Calculated properties

## TaNb4C5 (R-3m), V_C[0] center (site 2 of 3), 40-atom supercell
DFT (PBEsol) results
density of states within about 0.4 eV of the Fermi level: 0.367 states/eV per atom

## Hf2Ti2VSe10 (C2/m), free-standing 2D crystal, 2 monolayers
HSE06+D3(BJ) results
magnetic moment: 0.1 μB/atom

## Sn3Si13 (Pm)
r2SCAN-L results
calculated gap between filled and empty levels: 0.188 eV

## MnHgTe2(11-20) surface (R-3m), slab thickness = 5.7 Å
DFT (PBEsol) results
work function: 4.8 eV

## montebrasite (LiHAlPO5), Ge_P center, substituted fraction x = 1/4
HSE06 hybrid DFT results
calculated widest gap near the Fermi level: 5.214 eV
calculated gap between filled and empty levels: 1.921 eV
net spin moment of the cell: 1 μB
largest spin moment on one atom: 0.766 μB

## KMg4Bi3 (R-3m)
r2SCAN meta-GGA results
volume: 32 Å³/atom

## Mg2Cu3P (P6_3/mmc)
DFT (PBEsol) results
formation energy: -0.3 eV/atom

## Zr4AgZn (P4/mmm), (101) surface, 9.4 Å film
r2SCAN+SOC results
density of states within about 0.2 eV of the Fermi level: 1.001 states/eV per atom